TaV₃C [Pnma, No. 62] by DFT-PBEsol -> magnetic moment 0.00 μB/atom
ordered Sc₂Sn₀.₁₂₅Ge₁.₈₇₅O₇ [R3̄m, No. 166] by DFT-r2SCAN -> volume 10.2 Å³/atom
bixbyite-type ferric oxide, (111)-oriented surface, on: cation by DFT-r2SCAN (remark: with the H2O split) -> adsorption energy of H2O on a metal or metalloid ion -1.08 eV, adsorption energy of H2O on a metal or metalloid ion less that of NH3 -0.09 eV
Nb4PTe4 [Pbam], no spin by r²SCAN+rVV10 -> volume 26.1 Å³/atom
Sc₂W₃Ge₄ [Pnma, No. 62] by DFT-r2SCAN (remark: with spin-orbit coupling) -> energy above competing phases 36 meV/atom
PtCdAl₂ [Cmcm, No. 63], (010)-oriented surface by DFT-r2SCAN -> work function 3.72 eV
defect chalcopyrite CdAl₂Te₄ [I4̄, No. 82], (100)-oriented surface by DFT-r2SCAN -> ionization potential 5.59 eV
ordered MgSe₀.₈₇₅S₀.₁₂₅ [F4̄3m, No. 216], (211)-oriented surface by DFT-r2SCAN -> surface energy 0.77 J/m2